Computed values

A sheet of Mo$_4$SeS$_5$Te$_2$ was studied in hybrid DFT (HSE06) (remark: doubtful), where its electron affinity equals 4.0 eV. Within DFT (PBEsol), a (11$\bar{2}$0)-oriented surface of rhombohedral ScZnInO$_4$ in R3m (6.8 Å thick) is found to have an electron affinity of 3.6 eV. Within PBEsol+D3(BJ), a (1 0 0)-oriented surface of orthorhombic Ga$_2$S$_2$Se in Imm2 (5.6 Å thick) is found to have an electron affinity of 4.3 eV. A (0 1 0)-oriented surface of orthorhombic Sr$_3$P$_4$ in Fdd2 (12.9 Å thick) was studied in DFT (PBEsol), where its electron affinity equals 2.4 eV.